DFT results

Calculations on hexagonal AlGaIn2O6 (P-6m2, hexagonal) with PBEsol (remark: doubtful) yield a hole mass (harmonic mean over directions) of 1.769 m_e.
With rSCAN, we obtain for WMo3S8 (Pmm2) (+3% biaxial strain in the (010) plane) a hole mass (harmonic mean over directions) of 0.633 m_e.
With PBE, we obtain for rhombohedral AlScO3 (R32, rhombohedral) (remark: doubtful) a hole mass (harmonic mean over directions) of 1.797 m_e.
Calculations on rhombohedral TiMg2GeO6 (R3, rhombohedral) (under 5 GPa) with r2SCAN yield a hole mass (harmonic mean over directions) of 1.567 m_e.
Calculations on tetragonal AlYLa2O6 (P4/mmm, tetragonal) with PBE (remark: doubtful) yield a hole mass (harmonic mean over directions) of 0.676 m_e.
With PBE, we obtain for monoclinic BiMgSbSe4 (C2/m, monoclinic) (remark: doubtful: the differences between the cells may be largely numerical noise or rounding) a hole mass (harmonic mean over directions) of 1.030 m_e.
Calculations on rhombohedral Zn2CdMg2O5 (R3m, rhombohedral) (uniaxial strain ε = +1% along [11-20]) with PBE yield a hole mass (harmonic mean over directions) of 0.945 m_e, an energy relative to the unstrained cell of 0.370 meV/atom and a uniaxial stress, positive in tension of 0.974 GPa.
With PBEsol, we obtain for GeSi2O6 (C2) (remark: doubtful) a hole mass (harmonic mean over directions) of 3.361 m_e.
Calculations on triclinic MnCuO2 (P-1, triclinic) ((001) biaxial strain, ε = +3%) with PBEsol (remark: doubtful) yield a hole mass (harmonic mean over directions) of 3.142 m_e.
With LDA, we obtain for orthorhombic SnZrPb2O6 (Pmm2, orthorhombic) a hole mass (harmonic mean over directions) of 0.610 m_e.
With LDA, we obtain for hexagonal Rb2Te (P6_3/mmc, hexagonal) (under 6 GPa) a hole mass (harmonic mean over directions) of 0.342 m_e.
With r2SCAN, we obtain for tetragonal TiSnBa2O6 (P4/mmm, tetragonal) (remark: doubtful) a hole mass (harmonic mean over directions) of 1.457 m_e.